| Compound | Space group | Case | Method | Remark | net magnetic moment of the simulation cell (spin only) [Bohr magnetons] | Highest spin moment of any atom [Bohr magnetons] |
|---|---|---|---|---|---|---|
| La2PbTiO6 | R3, no. 146 | point defect Cu_{Pb}, site fraction 1/4 | DFT (PBEsol) | - | 1 | 0.372 |
| ordered In0.25Ga0.75Se | - | point defect V_{In}⁰ in a sheet, supercell of 32 atoms | r2SCAN+rVV10 | - | 0.991 | 0.197 |
| AgNO3 | R-3c | Hg substituting for Ag, 1 in 6 | DFT (r2SCAN) | - | 1 | 0.345 |
| SnGeS2Se2 | P21/m, no. 11 | point defect Ga_{Sn}, site fraction 1/4 | rVV10 | doubtful: the moment doesn't fit the electron count, so bands are partly filled on this k-mesh | 0.778 | 0.176 |
| GaAl6N3P4 | R3m | neutral Al vacancy (site 1 of 6), 42-atom cell | DFT (LDA) | doubtful | 0.342 | 0.039 |
| KFeMo2O8 | P-3 | neutral Fe-on-Mo antisite, 36-atom cell | r2SCAN+rVV10 | - | 17 | 4.008 |
| Y2ZnMnO6 | C2/m | Sb substituting for Mn, 1 in 4 | r2SCAN-L | - | 10 | 3.551 |
| BaCu2O2 | I41/amd, no. 141 | point defect Cs_{Ba}, site fraction 1/6 | DFT (PBEsol) | doubtful | 0.062 | 0.008 |
| alpha-FeMoO4 | C2/m | Bi substituting for Fe (site 1 of 2), 1 in 4 | DFT (r2SCAN) | - | 11 | 3.601 |
| Al8PAs5Sb2 | Pm, no. 6 | point defect V_{Sb}⁰ (site 2 of 2), supercell of 64 atoms | DFT (r2SCAN) | - | 1 | 0.211 |
| Ga2Te5 | I4/m, no. 87 | point defect S_{Ga}, site fraction 1/8 | DFT (r2SCAN) | - | 0.999 | 0.177 |
| Ruddlesden-Popper Ba2ZrO4 | I4/mmm, no. 139 | point defect Ag_{Zr}, site fraction 1/5 | WC | - | 1 | 0.317 |
| NpIn3 | Pm-3m, no. 221 | point defect Y_{Np}, site fraction 1/8 | DFT (PBEsol) | doubtful: the moment doesn't fit the electron count, so bands are partly filled on this k-mesh | 4.973 | 3.989 |
| HfZrTiS6 | P3m1, no. 156 | point defect P_{S} (site 1 of 6), site fraction 1/24 | TPSS | doubtful | 0.331 | 0.050 |
| Ag2Al2Se3Te | C2, no. 5 | point defect Sb_{Te}, site fraction 1/4 | MN15-L | - | 1 | 0.234 |
| Ga4GeSiO10 | P-1, no. 2 | point defect V_{Ga}⁰ (site 1 of 2), supercell of 32 atoms | PBEsol+D3 | - | 3 | 0.399 |
| NaMnGe2O6 | C2/c, no. 15 | point defect N_{O} (4-fold site), 4.17% N-doped | r2SCAN+rVV10 | - | 15 | 3.482 |
| Pb2CoWO6 | C2/m, no. 12 | point defect Fe_{Co}, site fraction 1/4 | SOGGA | not the ground state | 13 | 3.796 |
| Ga8Se3S5 | P1 | neutral Ga vacancy (site 2 of 8), 32-atom cell | PBEsol+D3 | doubtful: the moment doesn't fit the electron count, so bands are partly filled on this k-mesh | 0.714 | 0.241 |
| baddeleyite-type TiO2 | - | point defect Y_{Ti}, 25% Y-doped | DFT (PBEsol) | - | 1 | 0.493 |
| tetragonal AgInSe2 | - | point defect As_{Se}, site fraction 1/20 | DFT (PBEsol) | doubtful | 0.292 | 0.053 |
| Ba2LaRuO6 | R-3, no. 148 | point defect Ti_{Ba}, site fraction 1/8 | DFT (r2SCAN) | not the ground state | 10 | 1.590 |
| In2Ga2S3Se | R3m, no. 160 | point defect S_{In}⁰ (site 2 of 2), supercell of 32 atoms | r2SCAN+D3(BJ) | - | 1 | 0.385 |
| ordered Mg0.125Zn0.875O | I-42m, no. 121 | point defect P_{O} (next to 4 Zn), site fraction 1/16 | DFT (r2SCAN) | doubtful | 0.333 | 0.108 |